HSE06 ΔSCF on r2SCAN+rVV10 geometries predicts that a surface Si atom (bonded to H and 3 Si, and to B of the adsorbate; level with the adsorbate-free surface's top heavy atom) beside intact adsorbed BH3 on Si(111), with one H on each top Si atom (coverage 0.87 per nm²) (remark: its lab check passed, but had no case like this) has a core-level Si 2p3/2 binding energy (from the vacuum level of the adsorbate-free surface, calibrated to one measured line) of 105.01 eV and a core-level Si 2p3/2 binding-energy shift (relative to the substrate's own line) of 0.94 eV.